Computed values

compound & symmetry & case & theory & result \\
\hline
Sc5ZrCu4 & P4mm & - & r2SCAN & formation energy -0.2 eV atom⁻¹ \\
CdGaPS & R3m & - & diffusion Monte Carlo on cohesion (with LDA's fixed nodes) & E$_{coh}$ (DMC) 3.14 eV atom⁻¹ \\
Al$_2$Ru$_3$Si$_4$ & Cmcm & - & r2SCAN & theoretical density 6.19 g/cm³; energy above the convex hull of competing phases 46 meV/atom; cohesive energy per atom 5.56 eV atom⁻¹; N(E$_F$) 0.18 per eV per atom \\
Ir$_2$Y$_2$Ge & C2/c & - & a calculation of the electrons' pair interaction (RPA screening on LDA's bands, with Morel-Anderson retardation) & renormalised Coulomb pseudopotential (phonon energy 25 meV) 0.12 \\
Fe$_5$P$_4$O$_{16}$ & P$\bar{1}$ & - & r²SCAN+U & theoretical density 3.59 g/cm³; energy above the convex hull of competing phases 20 meV/atom \\
scheelite-type WBaO$_4$ & I4$_1$/a & - & HSE06 & V/N 17 Å³/atom \\
AlCdAsSe & R3m & - & r2SCAN & formation energy -0.7 eV atom⁻¹ \\
Li6AgCd2 & R-3m & (12-32) surface & r2SCAN & surface energy per unit area 0.7 J/m2 \\